With binary-encounter-Bethe (BEB) theory on G0W0 levels//ωB97X-D3(BJ), we obtain for gaseous GaEt3 (name: triethylgallium (TEGa)) (remark: not checked against measurements) an energy of the electron-impact ionisation cross-section maximum of 72 eV.
With r2SCAN+rVV10, we obtain for AsH3 adsorbed on bare hexagonal La2O3(0001) (coverage 0.83 per nm², intact) a Bader charge on the adsorbate (net, positive for electron loss) of 0.01 e and a vacuum energy level shift on adsorption of -0.11 eV.
With r2SCAN, we obtain for interstitial Li in amorphous Ti35Al15N50 (initially placed in the largest voids and relaxed, averaged over sites) (remark: this method missed its lab check; a learned potential made the glass; single hops understate the barrier to diffusion) a min E_m (single hop) of 1.10 eV and a solution energy at the transition state of the lowest-barrier hop (bulk Li reference) of 0.52 eV.
Calculations on the band of the antisymmetric Mo-O stretch of O bonded to Hf and Mo (2 modes per cell) at the reacting site before the step O-H* + O-MoO2Cl* → (O)2MoO2* + HCl (earlier: MoO2Cl2 binds at O-H and loses Cl as HCl) on hydroxylated monoclinic HfO2(-111), with 2.3 terminal OH and 2.3 bridging OH per nm² (1.3 nm² cell) with PBEsol (remark: other bonds also changed, which the equation doesn't show) yield an average bond length for the stretching mode of 1.777 Å.
With r2SCAN, we obtain for a nearest-neighbor Zr_Al–N_i pair in AlN (charge 0, Cs symmetry, local vibrational mode: the only one) an isotopic shift in harmonic frequency on replacing the defect's ¹⁴N with ¹⁵N of -16.3 cm-1 and a Δω_harm (¹⁴N → ¹⁵N, one N at 1.48 Å from the defect N) of -16.9 cm-1.
Calculations on an O atom (neighbours Ga at 1.84 Å (which has 4 O), Ga at 1.85 Å (4 O), Zn at 2.10 Å (4 O)) in amorphous Ga-Zn mixed oxide with a molar Ga-to-Zn ratio of 5:1 (no defects, quench #2, broadening = 1 eV, energy calibrated to expt. ZnO peak) with r2SCAN with a full core hole (remark: such values missed their lab check; a learned potential made the glass) yield an onset energy of the oxygen K-edge NEXAFS spectrum at the 0.25 Mb level of 532.60 eV, an O K-edge XAS centroid (528–548 eV) of 538.61 eV, a position of the 1st of 3 absorption peaks at the O K edge of 534.3 eV, an O K-edge absorption peak energy (2nd of 3 peaks) of 537.1 eV and an energy position of peak 3 of 3 in the O K-edge absorption spectrum of 543.6 eV.
Calculations on an ordered monolayer of the carboxylic acid C12H22O2 (R-COOH → RCOO* + ½ H2, R = undec-10-enyl) on clean platinum (111) surface (coverage 4.28 molecules nm⁻², 2 per surface cell) with rev-vdW-DF2 (remark: not checked against measurements) yield a reaction energy per molecule relative to the uncoated surface and gas-phase molecules (negative = favorable) of -1.08 eV, a SAM formation energy per area vs the unfunctionalized surface and gas-phase precursor (favorable when negative) of -4.6 eV/nm² and a φ (uncoated substrate) of 5.99 eV.
With RPBE on rescaled r2SCAN geometries, we obtain for a free-standing 1.19 nm thick (101) film of MoSi2 [I4/mmm] (12 atomic layers, both faces Si-terminated and cut 0.99 Å above the next Mo layer, with 7.4 N atoms/nm² adsorbed in an ordered layer on the top face, 300 K, current along [1-1-1]) (remark: not checked against measurements; partly reconstructed from the ideal cut) a ballistic conductance per unit width G/W of 4.47 G₀/nm, an area-normalized ballistic conductance of 0.289 ×10¹⁵ S/m², a ballistic conductance per area normalized to the bulk value of 1.99, a relative conductivity σ/σ_bulk (constant-τ approximation, same τ for both) of 0.851 and a ballistic conductance relative to the clean film along the same crystal direction of 0.708.